Computed values

Task: estimate the RPBE result for Ag diffusing along the Σ7 (321) grain boundary with symmetric tilt about [-111] in face-centred cubic Au (remark: the same calculation in r2SCAN missed its lab check).
Answer: energy barrier for migration along [-111] of the pair formed by Ag on an Au site and an Au vacancy 0.38 eV and energy barrier for migration along [1-45] of the pair formed by Ag on an Au site and an Au vacancy 0.43 eV